DFT results

Compound & Space group & System & Theory & Remark & Result \\
\hline
Hf2MnIr & P4/mmm, No. 123 & O at an interstitial site & r2SCAN & - & O binding energy (one added atom) 4.12 eV; relaxation volume Ω_rel of an interstitial oxygen atom 4.7 Å3; net cell magnetic moment change ΔM for one added O atom 0.00 μB \\
Ti5CuSb3 & P6_3/mcm, No. 193 & O at an interstitial site & r2SCAN & - & O binding energy (one added atom) 2.41 eV; relaxation volume Ω_rel of an interstitial oxygen atom 10.6 Å3; net cell magnetic moment change ΔM for one added O atom 0.00 μB \\
HT-TiPtGe & Pnma & interstitial O & r2SCAN & - & O binding energy (one added atom) 1.79 eV; relaxation volume Ω_rel of an interstitial oxygen atom 9.1 Å3; net cell magnetic moment change ΔM for one added O atom 0.00 μB \\
Zr2Ga & P63/mmc & interstitial O & r2SCAN & in a cell of 18 atoms & O binding energy (one added atom) 4.29 eV; relaxation volume Ω_rel of an interstitial oxygen atom 19.7 Å3 \\
NbSb2 (niobium diantimonide) & C2/m, No. 12 & O at an interstitial site & r2SCAN & in a cell of 18 atoms & O binding energy (one added atom) 1.56 eV; relaxation volume Ω_rel of an interstitial oxygen atom 9.6 Å3 \\
Ba9Ca3La4Fe8O30 & P1, No. 1 & native O interstitial & r2SCAN+U & - & O binding energy (one added atom) -0.08 eV; relaxation volume Ω_rel of an interstitial oxygen atom 7.7 Å3; net cell magnetic moment change ΔM for one added O atom 0.00 μB; magnitude of ΔV on incorporation of one O atom 7.7 Å3 \\
CaCo3As8O16 & P2, No. 3 & native O interstitial & r2SCAN+U & - & O binding energy (one added atom) 1.12 eV; relaxation volume Ω_rel of an interstitial oxygen atom 2.1 Å3; net cell magnetic moment change ΔM for one added O atom 0.00 μB; magnitude of ΔV on incorporation of one O atom 2.1 Å3 \\
Nb5Re3 & Im-3m, No. 229 & O at an interstitial site & r2SCAN & - & O binding energy (one added atom) 1.70 eV; relaxation volume Ω_rel of an interstitial oxygen atom 7.8 Å3; net cell magnetic moment change ΔM for one added O atom 0.00 μB \\
BaMgNi3O8 & R-3m, No. 166 & native O interstitial & r2SCAN+U & - & O binding energy (one added atom) -0.57 eV; relaxation volume Ω_rel of an interstitial oxygen atom 6.2 Å3; net cell magnetic moment change ΔM for one added O atom 0.00 μB; magnitude of ΔV on incorporation of one O atom 6.2 Å3 \\
Ti5B6 & Cmmm, No. 65 & O at an interstitial site & r2SCAN & - & O binding energy (one added atom) 2.75 eV; relaxation volume Ω_rel of an interstitial oxygen atom 6.3 Å3; net cell magnetic moment change ΔM for one added O atom 0.00 μB \\
cubic Ti3Sb & - & O at an interstitial site & r2SCAN & - & O binding energy (one added atom) 4.41 eV; relaxation volume Ω_rel of an interstitial oxygen atom 7.8 Å3; net cell magnetic moment change ΔM for one added O atom -3.04 μB \\
Nb5Re2Os & I4/mmm, No. 139 & O at an interstitial site & r2SCAN & - & O binding energy (one added atom) 1.47 eV; relaxation volume Ω_rel of an interstitial oxygen atom 8.3 Å3; net cell magnetic moment change ΔM for one added O atom 0.00 μB \\